DFT results

crystal  space group  case  functional  result
BaSn₃  P6₃/mmc, No. 194  (0001)-oriented surface, BaSn₃ termination above BaSn₃  DFT-r2SCAN  out-of-plane displacement of outer barium atoms (positive away from the slab centre) -0.15 angstrom; out-of-plane displacement of outer tin atoms (positive away from the slab centre) 0.08 angstrom
ε-Cu₃Sn  Pmmn, No. 59  (010)-oriented surface, half a layer of Cu termination above CuSn  DFT-r2SCAN  out-of-plane displacement of outer copper atoms (positive away from the slab centre) -0.40 angstrom
LaScC  Pmmn, No. 59  (001)-oriented surface, La termination above C  r²SCAN+rVV10  out-of-plane displacement of outer lanthanum atoms (positive away from the slab centre) -0.04 angstrom
tetragonal WO₃  P4/nmm, No. 129  (001)-oriented surface, half a layer of O termination above W  DFT-r2SCAN  out-of-plane displacement of outer oxygen atoms (positive away from the slab centre) 0.11 angstrom
SrAu₂P₄  Fddd, No. 70  (001)-oriented surface, half a layer of Sr termination above AuP₂  DFT-r2SCAN  out-of-plane displacement of outer strontium atoms (positive away from the slab centre) -0.88 angstrom
BaYCuSe₃  Cmcm, No. 63  (010)-oriented surface, half a layer of Ba termination above half a layer of Ba and 2 Se  r²SCAN+rVV10  out-of-plane displacement of outer barium atoms (positive away from the slab centre) -0.47 angstrom
Tl₃SbS₄  P1̄, No. 2  (11̄0)-oriented surface, Tl termination above Tl and S  r²SCAN+rVV10  out-of-plane displacement of outer thallium atoms (positive away from the slab centre) -0.23 angstrom
ZrPd₂Pt₅  I4/mmm, No. 139  (114)-oriented surface, ZrPd₂Pt₅ termination above ZrPd₂Pt₅  DFT-r2SCAN  out-of-plane displacement of outer palladium atoms (positive away from the slab centre) -0.06 angstrom; out-of-plane displacement of outer zirconium atoms (positive away from the slab centre) -0.02 angstrom
Y₂O₂(O₂)  C2/m, No. 12  (001)-oriented surface, O termination above Y  DFT-r2SCAN  out-of-plane displacement of outer oxygen atoms (positive away from the slab centre) 0.00 angstrom
SrMg  Pm3̄m, No. 221  (110)-oriented surface, SrMg termination above SrMg  DFT-r2SCAN  out-of-plane displacement of outer strontium atoms (positive away from the slab centre) 0.04 angstrom; out-of-plane displacement of outer magnesium atoms (positive away from the slab centre) -0.24 angstrom
α-HIO₃  -  (101)-oriented surface, O termination above O  r²SCAN+rVV10  out-of-plane displacement of outer oxygen atoms (positive away from the slab centre) 0.00 angstrom
C₁₀H₁₈O₄Sn₂  P1̄, No. 2  (011̄)-oriented surface, H termination above 2 H (out of 3 H), C, half a layer of H, Sn, HC, H (out of 3 H), C, H, 2 H and H  r²SCAN+rVV10  out-of-plane displacement of outer hydrogen atoms (positive away from the slab centre) 0.35 angstrom
HoIr₂Si₂  I4/mmm, No. 139  (103)-oriented surface, Ir termination above Si  DFT-r2SCAN  out-of-plane displacement of outer iridium atoms (positive away from the slab centre) -0.28 angstrom
ZrGeSb  P4/nmm, No. 129  (100)-oriented surface, half a layer of ZrGeSb termination above ZrGeSb  DFT-r2SCAN  out-of-plane displacement of outer germanium atoms (positive away from the slab centre) -0.05 angstrom; out-of-plane displacement of outer zirconium atoms (positive away from the slab centre) -0.11 angstrom; out-of-plane displacement of outer antimony atoms (positive away from the slab centre) 0.06 angstrom
Sr₂FeO₃F  P4/nmm, No. 129  (100)-oriented surface, Sr₂FeO₃F termination above Sr₂FeO₃F  r²SCAN+U  out-of-plane displacement of outer strontium atoms (positive away from the slab centre) -0.19 angstrom; out-of-plane displacement of outer iron atoms (positive away from the slab centre) -0.03 angstrom; out-of-plane displacement of outer fluorine atoms (positive away from the slab centre) -0.46 angstrom
TlH₂PO₄  P2₁/c, No. 14  (102̄)-oriented surface, half a layer of Tl₂H termination above O  DFT-r2SCAN  out-of-plane displacement of outer hydrogen atoms (positive away from the slab centre) -0.37 angstrom
C₇H₃NO₄Pb  P2₁/c, No. 14  (011)-oriented surface, H (out of C₂O₂H₃) termination above H (out of ONH), C, half a layer of C, PbO, ON (out of ONH), Pb, C₂O₂H₂ (out of C₂O₂H₃) and OH  r²SCAN+rVV10  out-of-plane displacement of outer hydrogen atoms (positive away from the slab centre) -0.35 angstrom
CaMg₂Ni₉  R3̄m, No. 166  (0001)-oriented surface, half a layer of Ni termination above Mg  DFT-r2SCAN  out-of-plane displacement of outer nickel atoms (positive away from the slab centre) -0.09 angstrom
InPO4·2H2O  P21/c  (001) surface, ending in H (out of OH2) over OH (out of OH2), O, O, P, InOH, O2H, O2H, InOH, P, O, O and OH2  DFT-r2SCAN  out-of-plane displacement of outer hydrogen atoms (positive away from the slab centre) -0.12 angstrom
LuCoC  P4₂/mmc, No. 131  (001)-oriented surface, half a layer of Lu termination above CoC  DFT-r2SCAN  out-of-plane displacement of outer lutetium atoms (positive away from the slab centre) -0.25 angstrom
MgZn2-type TbTc₂  -  (101̄0)-oriented surface, Tb₂Tc termination above 2 Tc  DFT-r2SCAN  out-of-plane displacement of outer terbium atoms (positive away from the slab centre) 0.13 angstrom; out-of-plane displacement of outer technetium atoms (positive away from the slab centre) -0.41 angstrom
BaLaAgSe₂S  Cmcm, No. 63  (130)-oriented surface, Ag termination above BaS  r²SCAN+rVV10  out-of-plane displacement of outer silver atoms (positive away from the slab centre) -0.42 angstrom
C₁₄H₁₈O₁₂S₂Zn  P1̄, No. 2  (101̄)-oriented surface, O (out of CH₂O₂S) termination above H₂O (out of H₄O), 2 H (out of H₄O), CH₂OS (out of CH₂O₂S) and C  r²SCAN+rVV10  out-of-plane displacement of outer oxygen atoms (positive away from the slab centre) 0.01 angstrom
La₃Ni₂O₇  Cmcm, No. 63  (100)-oriented surface, O termination above La  DFT-r2SCAN  out-of-plane displacement of outer oxygen atoms (positive away from the slab centre) -0.05 angstrom